Compound  Symmetry  Theory  Remark  net spin moment [Bohr magnetons per atom]
PdY2  I4/mcm  r2SCAN meta-GGA  the magnetic order is undecided  0.5